First-principles data

hexagonal SrAu2Al3 intermetallic [P6/mmm] was studied in PET-OMAD-S (machine-learned potential), where its enthalpy of formation equals -0.54 eV/atom.
rhombohedral bismuth gallium fluoride BiGaF6 [R-3] was studied in DFT (PBEsol), where its enthalpy of formation equals -2.51 eV/atom.
tetragonal lanthanum manganese silicide LaMnSi [P4/nmm] was studied in vdW-DF-cx (remark: doubtful: it includes the strain energy of another functional's geometry), where its enthalpy of formation equals -0.47 eV/atom.
monoclinic CHfN2Ti6Zr2 [Cm] was studied in r2SCAN meta-GGA, where its enthalpy of formation equals -0.93 eV/atom.
hexagonal Y3Cu2PdIn3 intermetallic [P-62m] was studied in r²SCAN+D3(BJ), where its enthalpy of formation equals -0.64 eV/atom.
orthorhombic lutetium tantalum oxide LuTaO4 [Cmcm] was studied in DFT (PBEsol), where its enthalpy of formation equals -3.10 eV/atom.
Within LAK, tetragonal Br5ClSTl2 [I4mm] is found to have an enthalpy of formation of -0.65 eV/atom.
monoclinic ordered CdS0.25Se0.25Te0.5 [Cm] was studied in DFT-LDA (remark: doubtful: it includes the strain energy of another functional's geometry), where its enthalpy of formation equals -0.42 eV/atom.
Within PET-OMat-S (machine-learned potential), tetragonal TiCo2Al3 intermetallic [P4/mmm] is found to have an enthalpy of formation of -0.53 eV/atom.
Within r2SCAN meta-GGA, monoclinic beryllium mercury sulfide BeHgS2 [Cm] is found to have an enthalpy of formation of -0.67 eV/atom.
Within DFT-LDA, orthorhombic tantalum titanium carbide TaTiC2 [Pmmn] is found to have an enthalpy of formation of -0.86 eV/atom.
Within DFT-LDA, LiZrIrSi [F-43m] is found to have an enthalpy of formation of -0.88 eV/atom.
Within r2SCAN meta-GGA, LaAlSe2 [Pmn21] is found to have an enthalpy of formation of -1.52 eV/atom.
V6WGe [Pm-3] was studied in PET-OMat-S (machine-learned potential), where its enthalpy of formation equals -0.15 eV/atom.
L12 Pd3Pt was studied in HSE06 hybrid DFT, where its enthalpy of formation equals -0.02 eV/atom.
Within DFT (PBEsol), tetragonal Ti3In intermetallic [P4/mmm] is found to have an enthalpy of formation of -0.12 eV/atom.
MgCdSn2As4 [I-4] was studied in r2SCAN meta-GGA, where its enthalpy of formation equals -0.31 eV/atom.
Within rev-vdW-DF2, tetragonal Sc2Zr2Ag intermetallic [I4/mmm] is found to have an enthalpy of formation of -0.12 eV/atom.
Within AM05, Cd4HgTe5 [R3m] (remark: doubtful: it includes the strain energy of another functional's geometry) is found to have an enthalpy of formation of -0.36 eV/atom.
Within r2SCAN meta-GGA, tetragonal copper aluminum selenide CuAlSe2 [P42/m] is found to have an enthalpy of formation of -0.63 eV/atom.
Within PET-OMat-S (machine-learned potential), tetragonal cadmium platinum arsenide CdPt5As [P4/mmm] is found to have an enthalpy of formation of -0.24 eV/atom.
orthorhombic Cs2S2Te [Cmc21] was studied in DFT (PBEsol), where its enthalpy of formation equals -0.88 eV/atom.
Within r2SCAN meta-GGA, hexagonal AlAsCaO [P63mc] is found to have an enthalpy of formation of -2.09 eV/atom.
Within SCAN+rVV10, tetragonal Rh2ZnIn intermetallic [P4/mmm] is found to have an enthalpy of formation of -0.46 eV/atom.
Within HSE06 hybrid DFT, orthorhombic YZrPd2 intermetallic [Amm2] is found to have an enthalpy of formation of -0.88 eV/atom.
trigonal BaO6PtTe [P312] was studied in r2SCAN meta-GGA, where its enthalpy of formation equals -1.56 eV/atom.
Within r2SCAN meta-GGA, trigonal Pt3Ag2Cu intermetallic [P-3m1] is found to have an enthalpy of formation of -0.11 eV/atom.
orthorhombic TaW4Ti intermetallic [Cmm2] was studied in vdW-DF (remark: doubtful: it includes the strain energy of another functional's geometry), where its enthalpy of formation equals 0.01 eV/atom.
Within TM, orthorhombic ordered Ga0.5Al0.5P0.5Sb0.5 [Pmm2] is found to have an enthalpy of formation of -0.18 eV/atom.
Within DFT (PBEsol), Cd6HgS6Se [R3m] is found to have an enthalpy of formation of -0.57 eV/atom.
Within r2SCAN meta-GGA, CdSnPAs [Cc] is found to have an enthalpy of formation of -0.19 eV/atom.
cubic cesium potassium lutetium chloride Cs2KLuCl6 [Fm-3m] was studied in TPSS (remark: doubtful: the result may have an error that comes from the set-up or the analysis), where its enthalpy of formation equals -2.22 eV/atom.